Q: What does hybrid DFT (HSE06) give for monoclinic USr2Rb2O6 in C2/m, no. 12?
A: The calculated Eg is 4.23 eV.

Q: What does hybrid DFT (HSE06) give for RbV2IO8 in C2/m?
A: The calculated Eg is 2.54 eV.